Computed values

amorphous indium gallium oxide with an atomic In:Ga ratio of 1:2, Ga atom (bonded to 4 O; 2.79 Å from the defect) at an O vacancy holding one H (charge +1; as H on metal; the missing O was bonded to 3 Ga; nearest metals Ga at 1.6 Å, Ga at 2.8 Å, Ga at 2.9 Å, In at 3.1 Å and Ga at 3.5 Å) by LAK on r2SCAN geometries (remark: such values missed their lab check; a learned potential made the glass) => NQCC C_Q for Ga-71 13.2 MHz
amorphous gallium zinc oxide with an atomic Ga:Zn ratio of 5:1, Ga atom (bonded to 4 O; 2.43 Å from the defect) at interstitial H (charge +1; as a hydroxyl; nearest metals Ga at 2.4 Å, Ga at 2.5 Å, Ga at 2.9 Å, Ga at 3.0 Å and Ga at 3.0 Å) by LAK on r2SCAN geometries (remark: such values missed their lab check; a learned potential made the glass) => NQCC C_Q for Ga-71 -13.0 MHz
amorphous indium gallium zinc oxide with an atomic ratio of In:Ga:Zn = 2:3:1, Ga atom (bonded to 4 O; 3.51 Å from the defect) at interstitial H (charge -1; as a hydroxyl; nearest metals Zn at 2.3 Å, Zn at 2.4 Å, Ga at 2.5 Å, Ga at 2.6 Å and Zn at 2.7 Å) by DFT-r2SCAN (remark: such values missed their lab check; a learned potential made the glass; metals trap two of the electrons, and in HSE06 such forms are almost never as stable as charge +1) => NQCC C_Q for Ga-71 -15.1 MHz, EFG asymmetry parameter η 0.54
amorphous gallium zinc oxide with an atomic Ga:Zn ratio of 2:1, Ga atom (bonded to 4 O; 3.72 Å from the defect) at an O vacancy (charge +2; the missing O was bonded to 2 Ga and 1 Zn; nearest metals Ga at 1.9 Å, Ga at 2.0 Å, Zn at 2.0 Å, Zn at 3.2 Å and Ga at 3.3 Å) by HSE06 on r2SCAN geometries (remark: such values missed their lab check; a learned potential made the glass; includes a lasting rearrangement of the glass; the sign means little, as η is near 1) => NQCC C_Q for Ga-71 13.1 MHz
amorphous indium gallium zinc oxide with an atomic ratio of In:Ga:Zn = 1:4:1, Ga atom (bonded to 4 O; to 6 O without the defect; 2.00 Å from the defect) at an O vacancy (charge 0; the missing O was bonded to 3 Ga; nearest metals Ga at 1.4 Å, Ga at 1.7 Å, Ga at 2.0 Å, Ga at 3.3 Å and Ga at 3.7 Å) by LAK on r2SCAN geometries (remark: such values missed their lab check; a learned potential made the glass; includes a lasting rearrangement of the glass) => NQCC C_Q for Ga-71 -12.2 MHz
am-Ga2O3, Ga atom (bonded to 5 O at 1.86 to 2.13 Å), quenched structure 8, no defects by LAK on r2SCAN geometries (remark: such values missed their lab check; a learned potential made the glass) => NQCC C_Q for Ga-71 -19.0 MHz
amorphous indium gallium oxide with an atomic In:Ga ratio of 1:5, Ga atom (bonded to 4 O; 2.97 Å from the defect) at an O vacancy holding one H (charge +1; as H on metal; the missing O was bonded to 4 Ga; nearest metals Ga at 1.9 Å, Ga at 2.2 Å, Ga at 2.3 Å, Ga at 2.5 Å and Ga at 3.3 Å) by HSE06 on r2SCAN geometries (remark: such values missed their lab check; a learned potential made the glass) => NQCC C_Q for Ga-71 29.2 MHz
amorphous In-Ga-Zn oxide (In:Ga:Zn = 3:2:1), Ga atom (bonded to 4 O at 1.84 to 1.89 Å), defect-free, quenched sample 6 by LAK on r2SCAN geometries (remark: such values missed their lab check; a learned potential made the glass) => NQCC C_Q for Ga-71 -8.2 MHz